Simulation summary

Task: estimate the HISS result for interstitial H near the interface of monoclinic ZrO2(001) on amorphous SiO2 (6.3 Å into the amorphous SiO2 from interface 1, bonded to 1 O at charge +1, bonded to 1 Si at charge -1) (remark: one site in one model; a metastable level in HSE06; its depth differs with its charge; the same calculation in HSE06 missed its lab check).
Answer: ε(0/-1) − E_VBM (monoclinic ZrO2) 4.12 eV